DFT results

Q: What does the Bethe-Salpeter equation (on r²SCAN's bands) give for Ba$_2$OSe (P4/nmm, #129)?
A: The lowest singlet exciton binding energy from the Bethe–Salpeter equation is 0.269 eV and the E(first bright exciton) − E(S$_1$) is 140 meV.

Q: What does a calculation of effective masses (r²SCAN on HSE06's structure, without spin-orbit coupling) give for lead tungsten oxide (Cc, #9)?
A: The m$_h$* along the heaviest direction is 2.62 m_0, the vertical energy spacing from the valence band edge to the next band below is 0.69 eV, the closest approach in energy of the next band to the lowest conduction band in the vicinity of the CBM is 0.62 eV and the smallest energy separation to the next band among states near the valence band maximum is 0.58 eV.

Q: What does HSE06 hybrid DFT give for Sr$_2$PbMoO$_6$ (Cmc2$_1$, #36)?
A: The calculated bandgap energy is 2.7 eV.

Task: estimate the DFT (PBE) result for TiCrRh2 (Fm-3m).
Answer: formation enthalpy -0.4 eV atom⁻¹

Q: What does r2SCAN meta-GGA give for silver iron disulfide (I-42d, #122)?
A: The m$_h$* along the heaviest direction is 1.48 m_0, the vertical energy spacing from the valence band edge to the next band below is 0.12 eV, the closest approach in energy of the next band to the lowest conduction band in the vicinity of the CBM is 0.17 eV and the smallest energy separation to the next band among states near the valence band maximum is 0.01 eV.

Q: What does vdW-DF3-opt2 give for AlGeTe (R-3m, #166)?
A: The density is 4.45 g/cm^3 and the signed distance to the hull of all other phases (positive above) is -29 meV/atom.

Q: What does DFT (PBEsol) give for LiYCu$_4$ (F-43m, #216)?
A: The calculated bandgap energy is 0.0 eV.

Task: estimate the r²SCAN, from the optical spectrum result for Ba$_6$Ge (P-31m, #162).
Answer: Drude plasma energy ħω_p 1.24 eV